First-principles data

With MS2, we obtain for CaAlBSnO₆ (space group R3, rhombohedral) (remark: doubtful: it includes the strain energy of another functional's geometry) an energy of mixing from CaB2SnO6 and CaAl2SnO6 in the R-3 structure of 159.5 meV/atom.